Calculated properties

[DFT-r2SCAN] YbC2 (I4/mmm): mean Bader basin volume (Yb) = 14.1 Å³, mean Bader basin volume (C) = 13.9 Å³
[r²SCAN+U] MgCoMn3O8 (C2/m, #12): mean Bader basin volume (Mg) = 4.9 Å³, mean Bader basin volume (Co) = 7.4 Å³, mean Bader basin volume (Mn) = 7.1 Å³, mean Bader basin volume (O) = 13.3 Å³
[DFT-r2SCAN] ScAu2In (P4/mmm, #123): mean Bader basin volume (Sc) = 10.5 Å³, mean Bader basin volume (Au) = 24.5 Å³, mean Bader basin volume (In) = 19.4 Å³
[DFT-r2SCAN] RhCu6Au2 (P6/mmm): mean Bader basin volume (Rh) = 16.1 Å³, mean Bader basin volume (Cu) = 11.3 Å³, mean Bader basin volume (Au) = 17.7 Å³